Compound & Symmetry & System & Theory & Computed gap between filled and empty levels [eV] & Net spin moment of the cell [μB] & Largest spin moment on one atom [μB] \\
\hline
In$_{2}$GaN$_{3}$ & C2/m, No. 12 & neutral vacant Ga site (VGa), 24-atom supercell under +2.25% (10-10) biaxial strain ({211} of the parent cubic lattice) & HSE06 & 0.000 & 2.999 & 0.387 \\